WSi2 (I4/mmm), interstitial P; LAK + defect scattering theory (remark: not checked against measurements; only the initial slope, as a whole at.% may add far less; may not be converged with the cell's size; a host atom left its site as it relaxed); residual resistivity in the dilute limit (averaged over directions) 94.3 μΩ cm per at.%
alpha-quartz SiO2, substitutional osmium on the silicon site (Os_Si), net spin 2 μB at charge +2 and 1 μB at charge +1; HISS (remark: the spin is unsure); mass-weighted displacement ΔQ between the charge states (+2/+1) 3.46 amu^½ Å; largest displacement of an atom between the charge states (+2/+1) 0.36 Å
CH2CN* on Si-terminated TaSi2(10-12); rev-vdW-DF2 (remark: this method missed its lab check); formation energy (against CH4(g), NH3(g) and H2(g)) 2.36 eV
breaking of the Si–N bond by an aqueous OH⁻ ion in a Si(OSiH3)(NH2)2-NHSiH3 cluster representing silicon oxynitride, 3 further explicit waters, etchant at 1 mol/L, an alternative to the lowest path found, associative path; LC-ωPBE-D3(BJ)/SMD//B3LYP-D4 (remark: this method missed its lab check; ωB97M-V's Si-N barriers are far below those from measured etch rates); Gibbs energy barrier at 25 °C (largest rise from the reactants or any minimum reached first) 61.7 kJ/mol